First-principles data

NH₂/NH-terminated amorphous Si₃N₄ (4.3 NH₂/nm², 4.3 NH/nm²), reaction Ir(MeCp)(chd) → Ir(MeCp)* + chd (Ir(MeCp)(chd) = (1,3-cyclohexadiene)(methylcyclopentadienyl)iridium), cell footprint 1.16 nm² by r2SCAN+rVV10 (remark: this method missed its lab check on barriers; a higher saddle may lie on the way; a lower path may exist; its edge-sharing tetrahedra may be unusually reactive; one patch of a glass that a learned potential made; the saddle covers only part of the step; the slab has a lower form) -> reaction barrier from the adsorbed state 3.19 eV, transition-state energy relative to the separated reactants 2.25 eV
amorphous HfO2 with 6.7 OH per nm², reaction O-H* + Si2H6 → O-SiH2(SiH3)* + H2, 1.19 nm² cell by r2SCAN+rVV10 (remark: this method missed its lab check on barriers; one patch of a glass that a learned potential made) -> reaction barrier from the adsorbed state 0.79 eV, transition-state energy relative to the separated reactants 0.19 eV
bare Ru(0001) surface, reaction Mn(EtCp)2 → C14H17Mn* + H* (by C-H scission; Mn(EtCp)2 = bis(ethylcyclopentadienyl)manganese), cell footprint 1.01 nm² by RPBE//r2SCAN+rVV10 (remark: r2SCAN+rVV10 missed its lab check on barriers; crowded by its periodic images; the adsorbed molecule has a nearly broken bond) -> reaction barrier from the adsorbed state 0.28 eV
bare W(110) surface, reaction MoF6 → MoF5* + F* at a full inhibitor layer of butanal (bound by butanal → C4H7O* + ½ H2; 4.0 per nm²), cell footprint 1.48 nm² by optB88-vdW//r2SCAN+rVV10 (remark: not checked against measurements; from a constrained structure, not a true saddle; the adsorbed precursor is ionized, so this holds only at about one per cell; the top may be a constrained point on the way into the layer) -> reaction barrier from the adsorbed state 0.57 eV
bare Cu(111) surface, reaction Ru(dmpd)2 → Ru(dmpd)* + dmpd* (Ru(dmpd)2 = bis(2,4-dimethylpentadienyl)ruthenium), cell footprint 1.48 nm² by r2SCAN+rVV10 (remark: this method missed its lab check on barriers; from a constrained structure, not a true saddle) -> reaction barrier from the adsorbed state 1.46 eV, transition-state energy relative to the separated reactants 0.29 eV
bare Mo(110) surface, reaction C5H13O2Si* + H2 → C5H14O2Si + H* at a full inhibitor layer of trimethoxy(propyl)silane (bound by Si(nPr)(OMe)3 → SiC5H13O2* + CH2O* + ½ H2; 2.0 per nm²), cell footprint 1.54 nm² by r2SCAN+rVV10 (remark: this method missed its lab check on layers' densities and losses; a lower path may exist; an unconfirmed saddle; the saddle may be that of another motion) -> reaction barrier from the adsorbed state 0.99 eV, transition-state energy relative to the separated reactants 0.94 eV
a-SiO₂ with a surface OH coverage of 4.1 per nm², reaction Co(CO)3(NO) → Co(CO)2(NO)* + CO, cell footprint 1.45 nm² by ωB97M-V//r2SCAN+rVV10 (remark: r2SCAN+rVV10 missed its lab check on barriers; its electronic state is in doubt; one patch of a glass that a learned potential made; the slab has a lower form) -> reaction barrier from the adsorbed state 1.09 eV, transition-state energy relative to the separated reactants 0.40 eV
amorphous WO₃ with an OH density of 4.1 nm⁻², as a model of native W oxide, reaction Mo(MeCp)(CO)2(NO) → Mo(MeCp)(CO)(NO)* + CO (Mo(MeCp)(CO)2(NO) = dicarbonyl(methylcyclopentadienyl)(nitrosyl)molybdenum), cell footprint 1.46 nm² by HSE06-D3(BJ)//r2SCAN+rVV10 (remark: r2SCAN+rVV10 missed its lab check on barriers; a lower path may exist; its electronic state is in doubt; one patch of a glass that a learned potential made) -> reaction barrier from the adsorbed state 1.39 eV, transition-state energy relative to the separated reactants 0.64 eV
clean TiN(100), reaction C4H10N* + H2 → BuNH2 + H* at a full inhibitor layer of butylamine (bound by BuNH2 → C4H10N* + ½ H2; 5.6 per nm²), cell footprint 1.78 nm² by r2SCAN+rVV10 (remark: this method missed its lab check on layers' densities and losses) -> reaction barrier from the adsorbed state 0.28 eV, transition-state energy relative to the separated reactants 0.18 eV, ΔE_rxn (separated reactants → adsorbed products) -0.38 eV, reaction energy including product desorption, relative to the separated reactants 1.57 eV, annealed-surface reaction energy, separated reactants to separated products 1.19 eV, energy of desorption of the volatile product 1.95 eV
a-Al₂O₃ with a surface OH coverage of 7.2 per nm², reaction O-H* + SiPh(OMe)3 → O-SiPh(OMe)2* + MeOH (SiPh(OMe)3 = trimethoxy(phenyl)silane), cell footprint 2.22 nm² by HSE06-D3(BJ)//r2SCAN+rVV10 (remark: r2SCAN+rVV10 missed its lab check on barriers; a higher saddle may lie on the way; an unconfirmed saddle; one patch of a glass that a learned potential made; the saddle may be that of another motion; the slab has a lower form) -> reaction barrier from the adsorbed state 1.18 eV, transition-state energy relative to the separated reactants -0.53 eV
OH/H-terminated Si(100)-(2×1) (one of each per dimer, all OH on the same side of the dimer row), reaction O-H* + Hf(MeCp)2Me(OMe) → O-Hf(MeCp)2Me* + MeOH (Hf(MeCp)2Me(OMe) = methoxo(methyl)bis(methylcyclopentadienyl)hafnium), cell footprint 1.18 nm² by ωB97M-V//r2SCAN+rVV10 (remark: r2SCAN+rVV10 missed its lab check on barriers) -> reaction barrier from the adsorbed state 0.50 eV, transition-state energy relative to the separated reactants -0.63 eV
amorphous MoO3 with 4.1 OH per nm² (a model of molybdenum's native oxide), carrying the product of Ru(PhEt)(Et-chd) → Ru(PhEt)* + Et-chd, reaction Ru(PhEt)* + H2 → Ru(H2)* + PhEt, cell footprint 1.46 nm² by rev-vdW-DF2//r2SCAN+rVV10 (remark: not checked against measurements; a lower path may exist; a structure isn't fully relaxed; from a constrained structure, not a true saddle; includes a rearrangement of the surface; its electronic state is in doubt; one patch of a glass that a learned potential made; the precursor's own reaction is doubtful) -> reaction barrier from the adsorbed state 0.69 eV
Ge(100)-(2×1), with one H on each dimer atom, reaction Mo(CO)6 → Mo(CO)5* + CO, 1.28 nm² cell by rev-vdW-DF2//r2SCAN+rVV10 (remark: r2SCAN+rVV10 missed its lab check on barriers) -> reaction barrier from the adsorbed state 1.34 eV, transition-state energy relative to the separated reactants 0.99 eV
Co(0001) precovered with one monolayer of H in threefold fcc hollows, reaction MoO2Cl2 → MoO2Cl* + Cl*, cell footprint 0.84 nm² by optB88-vdW//r2SCAN+rVV10 (remark: r2SCAN+rVV10 missed its lab check on barriers; an unconfirmed saddle) -> reaction barrier from the adsorbed state 1.51 eV, transition-state energy relative to the separated reactants 1.00 eV
amorphous Si2N2O with 1.7 NH2, 3.4 OH and 3.4 NH per nm², reaction O-H* + RuCp2 → O-Ru(C5H5)* + CpH (RuCp2 = bis(cyclopentadienyl)ruthenium), 1.18 nm² cell by rev-vdW-DF2//r2SCAN+rVV10 (remark: r2SCAN+rVV10 missed its lab check on barriers; its edge-sharing tetrahedra may be unusually reactive; one patch of a glass that a learned potential made; the slab has a lower form) -> reaction barrier from the adsorbed state 2.13 eV, transition-state energy relative to the separated reactants 1.45 eV
hydroxylated monoclinic ZrO2(-111), with 4.5 bridging OH per nm², carrying the product of O-H* + Mo(NMe2)4 → O-Mo(NMe2)3* + HNMe2, reaction Mo(NMe2)3* + H2 → MoH(NMe2)2* + HNMe2 (with further changes of bonds), 1.33 nm² cell by HSE06-D3(BJ)//r2SCAN+rVV10 (remark: not checked against measurements; a barrierless path may exist; a bond of the adsorbed molecule is much longer than in the gas; includes a rearrangement of the surface; the precursor's own reaction is doubtful) -> reaction barrier from the adsorbed state 0.66 eV